r2SCAN gives 4H-AlN (space group P63mc, no. 186) (remark: signs depend on the cell's orientation) an electrons' part of the Pockels coefficient (r33) of -0.40 pm/V, an electrons' part of the Pockels coefficient (r13) of -0.04 pm/V and an electrons' part of the Pockels coefficient (r51) of -0.04 pm/V. r2SCAN gives Ga3AlN4 (space group P-43m) (remark: signs depend on the cell's orientation) an electrons' part of the Pockels coefficient (r41) of -0.54 pm/V. r2SCAN predicts that Pd4 Sb4 Ti3 (space group I-42m, no. 121) (remark: signs depend on the cell's orientation) has an electrons' part of the Pockels coefficient (r63) of 0.49 pm/V and an electrons' part of the Pockels coefficient (r41) of 0.49 pm/V. r2SCAN predicts that CuAu-ordered GaAlN2 (space group P-4m2) (remark: signs depend on the cell's orientation) has an electrons' part of the Pockels coefficient (r51) of 0.40 pm/V and an electrons' part of the Pockels coefficient (r13) of 0.40 pm/V.